First-principles data

RPBE//rev-vdW-DF2 gives the elementary step CoCl* → Co* + Cl* on Co/Si-terminated CoSi2(110) (remark: this method puts whole depositions too far uphill) a reaction energy relative to isolated adsorbed species, without coadsorbate interactions of -0.55 eV.

r2SCAN+rVV10 gives a gain peak (mostly the antisymmetric Si-H stretch of SiH3 bonded to Ge) in the infrared difference spectrum (after less before, reacting groups only, field normal to the surface, 20 cm-1 line width) of the step SiH4(g) → SiH3* + H* (at the two atoms of one dimer (bare Ge and bare Ge)) on otherwise Cl-passivated Ge(001)-(2×1) surface (2.6 nm² cell) (remark: the product may have lower forms) a harmonic frequency of 2263 cm⁻¹.

r2SCAN on HSE06 geometries gives Zr on Al's site in wurtzite AlN in P63mc (charge 0, spin 1/2, about Cs symmetry, nucleus: Zr with 5 N at 2.06 to 2.74 Å, part of the defect and with the most spin) (remark: not checked against measurements) a ⁹¹Zr nuclear quadrupole coupling constant (NQCC) of -22.2 MHz.

r²SCAN gives heavily doped GaAs (F-43m) with 3.12% substitution of Ga by Hg ([Hg] = 6.9×10²⁰ cm⁻³) (periodic array of neutral dopants, at the undoped r2SCAN lattice, site symmetry -43m) (remark: not checked against measurements) an avg. NN bond length at the Hg atom of 2.581 Å, a displacement of the Hg atom from its ideal lattice site of 0.00 Å and a mean undoped-host bond length at the substitution site of 2.454 Å.

RPBE on rescaled r2SCAN geometries gives an isolated [110] nanowire with a diameter of 0.48 nm, made of ditantalum silicide in I4/mcm (10 atoms per repeat, as Ta6Si4, 300 K, current along the wire) (remark: not checked against measurements) a ballistic Landauer conductance at μ − EF = -0.2 eV of 2.67 G₀, a ballistic Landauer conductance at μ − EF = -0.1 eV of 2.21 G₀, a ballistic Landauer conductance at μ − EF = +0.1 eV of 1.93 G₀ and a ballistic Landauer conductance at μ − EF = +0.2 eV of 2.23 G₀.

r²SCAN predicts that a Ga atom (bonded to 4 O; 3.56 Å from the defect) at an O vacancy (charge +2; the missing O was bonded to 3 In and 1 Ga; nearest metals In at 2.3 Å, In at 2.3 Å, Ga at 2.5 Å, In at 2.9 Å and Ga at 3.6 Å) in amorphous In-Ga-O with In:Ga = 1:2 (remark: such values missed their lab check; a learned potential made the glass; includes a lasting rearrangement of the glass) has a ⁷¹Ga quadrupolar coupling constant C_Q of -21.2 MHz and an EFG tensor asymmetry of 0.70.

r2SCAN-D4//PBE0-D3(BJ) gives the gas-phase reaction Zn(C2H5)2 → ZnH(C2H5) + C2H4 (remark: the same calculation in ωB97M-V missed its lab check on main-group barriers) an activation enthalpy of an individual reaction step at 298 K of 169.1 kJ mol⁻¹.

dielectric-dependent r2SCAN hybrid on r2SCAN geometries gives interstitial lithium atom at a 90° Shockley partial dislocation in silicon in Fd-3m (Burgers vector 1/6⟨112⟩, line along ⟨110⟩, glide plane (111), core structure: glide set, with the double-period reconstruction, one defect per 15.4 Å of line) (remark: the same calculation in r2SCAN missed its lab check) an Eb to the dislocation (q = +1, Eb > 0 attractive) of 0.32 eV.

harmonic transition-state theory on r2SCAN+rVV10//rev-vdW-DF2 gives the loss of one ligand from Mo(acac)2* to give Mo(acac)* + acac* on Mo(111) (acac: acetylacetonate) (remark: the same calculation in rev-vdW-DF2 missed its lab check on barriers; an earlier saddle may be higher) a lg(k_fwd/s⁻¹) at 200 °C of 10.7, a lg(k_fwd/s⁻¹) at 300 °C of 11.1, a lg(k_fwd/s⁻¹) at 400 °C of 11.4 and a log10 of the reverse rate constant in s⁻¹ at 300 °C, per site at unit coverages of 9.1.

DD-r2SCAN predicts that Nb on Zr's site next to interstitial H in monoclinic ZrO2 in P21/c (in its lowest form at each charge) (remark: not checked against measurements) has a (0/1-) level relative to the valence band maximum of 4.59 eV, a pressure dependence of the (0/-1) level above EV, d(ET − EV)/dP of 26 meV/GPa and a d(EC − ET)/dp, 0/-1 level of -24 meV/GPa.

r2SCAN+rVV10 predicts that a loss peak (mostly the scissor of SH2 bonded to Zn; the lower in wavenumber of 2 such) in the infrared difference spectrum (after less before, reacting groups only, field normal to the surface, 20 cm-1 line width) of the step S-H* + MoO2Cl2 → S-MoO2Cl* + HCl on H2S-covered zinc-blende ZnS(110) (one molecule per topmost Zn, degree of dissociation into SH and H equal to 1/3) (1.2 nm² cell) (remark: the product may have lower forms) has a harmonic frequency of 1137 cm⁻¹.

r²SCAN predicts that a N_3≡P configuration, P substituting for the dangling-bond Si, near the interface of Si3N4 on the polar Al0.25Ga0.75N faces (1.0 Å into the amorphous Si3N4 from interface 2, the N face, (000-1), of Al0.25Ga0.75N against Si3N4) (remark: one site in one model; shallow levels aren't counted; the defect moves or rebonds away from this site) has a most stable defect charge state with the Fermi energy at the valence-band maximum of Al0.25Ga0.75N of 2 e and a most stable defect charge when the Fermi energy is at the bottom of the Al0.25Ga0.75N conduction band of 0.00 e.